Computed values

## hydrolysis of the Zr–O bond in the ZrO<sub>2</sub> cluster model Zr(OH)<sub>3</sub>-OZr(OH)<sub>3</sub> by H2O in aqueous solution, +3 explicit H2O, pure H2O, hydrolysis
PBE0-D3(BJ)/SMD//B3LYP-D4 results
remark: this method missed its lab check; includes the metal's uptake of water; the metal may hold too few waters; forms with a further bridge, which can be much lower, were left out
reactant-complex free energy at 25 °C, referenced to the free reactants: -44.3 kJ/mol
free energy barrier to Zr–O bond breaking measured from the isolated reactants at 25 °C: -0.5 kJ/mol
Gibbs free energy of the product complex relative to the separated reactants at 25 °C: -5.8 kJ/mol

## Si(100)-(2×1), with one OH and one H on each dimer, and every OH on the same side of the row, Cl atom (in Cl2HSi; bonded to Si; one of 2 alike) of reacted SiHCl3 (split into Cl2H2OSi (with OH from the slab, with no bond to the surface) and Cl (on Si)), coverage 0.85 per nm²
HSE06 ΔSCF on r²SCAN+rVV10 geometries results
remark: not checked against measurements; other products may be lower
Cl 2p3/2 XPS chemical shift referenced to the Cl atom bonded to Si in the free SiHCl<sub>3</sub> molecule: -1.95 eV

## atomic Cl adsorbed on chlorinated rutile TiO2(110), with 2.6 terminal Cl and 2.6 bridging Cl per nm², surface coverage 0.87 /nm²
ωB97M-V//r²SCAN+rVV10 results
remark: not checked against measurements; depends on the slab's thickness; a bond of the surface opens
electronic adsorption energy ΔE<sub>ads</sub>, exothermic negative: -0.96 eV
ΔE<sub>ads</sub> relative to ½ Cl<sub>2</sub>(g): 0.29 eV

## amorphous InGaZnO<sub>4</sub> quenched at 270 K/ps, O atom (neighbours In at 2.10 Å (which has 4 O), In at 2.15 Å (5 O), In at 2.18 Å (5 O), Zn at 2.38 Å (5 O); 2.52 Å from the defect) at interstitial H (charge 0; as H on metal; nearest metals Zn at 1.8 Å, In at 2.1 Å, In at 2.7 Å, Ga at 3.2 Å and In at 3.5 Å)
HSE06 on r²SCAN geometries results
remark: a learned potential made the glass; the structure isn't a minimum in HSE06; this form is never the stable one in HSE06
s-orbital spin population in the atom's PAW sphere: 0.003 electrons
p-projected spin density integrated over the atomic PAW sphere: 0.124 electrons

## Ge (Fd-3m), Sb on Ge's site at the Lomer edge dislocation, Burgers vector 1/2⟨110⟩, line along ⟨110⟩, glide plane (001), core structure: 5/7 ring, one defect per 16.1 Å of line
HSE06 on r²SCAN geometries results
remark: not checked against measurements; an electronic state is unsure; the crystal between the cell's cores is strongly sheared
lowest-formation-energy charge state in the dislocation core, E<sub>F</sub> − E<sub>V</sub> = 12% of E<sub>g</sub>: 1 e
most stable charge state in the bulk with the Fermi level 12% of the way up the gap: 1 e

## one Cu atom on substrate-free monolayer 1H-MoS<sub>2</sub> with an isolated O_S point defect in the top S sublayer, landing site when arriving from above, periodic 81-atom sheet
r²SCAN+rVV10 results
highest occupied eigenvalue aligned to the electrostatic vacuum potential on the atom's side: -4.52 eV
ε<sub>LUMO</sub> relative to E<sub>vac</sub> on the atom's side: -4.34 eV

## GaN (space group P63mc) doped with 2.7×10²¹ cm⁻³ Mg (6.25% of the Ga sublattice), periodically repeated neutral dopants, lattice constants fixed at the undoped r2SCAN values, no SOC
LAK on r²SCAN geometries results
remark: not checked against measurements; the Fermi level is uncertain
E<sub>V</sub> − E<sub>F</sub>: 0.179 eV
conduction band minimum relative to the Fermi level: 2.961 eV

## cleavage of adsorbed SiClN(C(CH<sub>3</sub>)(NCH<sub>3</sub>))(CH<sub>3</sub>) into surface-bound N,N'-dimethylacetamidinate and SiCl on the silicon-terminated (011) face of IrSi (axes chosen so that b < a < c), Me-amd: N,N'-dimethylacetamidinate
rev-vdW-DF2 results
N–Si distance in the transition state, breaking bond: 2.44 Å
transition-state imaginary-mode wavenumber with immobile slab atoms, sign dropped: 67 cm^-1
net atomic Bader charges summed over the adsorbate in the transition state: -0.01 e
zero-point energy correction to the forward activation energy: -0.04 eV